Within DFT (r2SCAN), a rhenium dopant on an yttrium site in AlB2-type YSi2 (doped with 25% rhenium) is found to have a mean distance from the doped site to its 12 nearest neighbours of 2.845 Å and a change in volume per atom of -4.843 %.